single-layer TiOBr2 with the NbOI2-type structure, in a form with the cell's two metals shifted opposite ways, on its own relaxed lattice by r2SCAN+rVV10 (remark: not checked against measurements) => ΔE relative to the polar phase 2.02 meV per 8-atom cell